r2SCAN predicts that a (11̄1)-oriented GaFe₄Mn surface (P1̄, #2) has a workfunction of 4.1 eV. r2SCAN predicts that a (130)-oriented Ga₄NiTb surface (Cmcm, #63) (NM calculation) has a workfunction of 4.5 eV. r²SCAN+rVV10 predicts that a (101)-oriented L10 PtNi surface (P4/mmm, #123) has a workfunction of 5.1 eV. r2SCAN gives a (131)-oriented W₅Ti surface (Cmmm, #65) a workfunction of 4.8 eV. r2SCAN predicts that the (11-20) surface of FeCo3Ge (R3m) has a workfunction of 4.7 eV. PBEsol predicts that the (100) surface of BaAg3Al5 (Cmcm) has a workfunction of 4.0 eV. r2SCAN gives the (10-12) surface of Hf3C2N (P-3m1) a workfunction of 3.0 eV. PBEsol predicts that a (202̄1)-oriented IrSb surface (P6₃/mmc, #194) has a workfunction of 4.6 eV. r²SCAN+rVV10 predicts that a (111)-oriented Fe₅B₂ surface (C2/c, #15) has a workfunction of 4.1 eV. r2SCAN predicts that a (112)-oriented Ag₄Zr₃ surface (I4/mmm, #139) has a workfunction of 3.8 eV. r2SCAN gives the (2-1-13) surface of Hf6ON (R-3) a workfunction of 3.9 eV. r2SCAN predicts that the (010) surface of Y3GeSe2 (Immm) has a workfunction of 2.9 eV.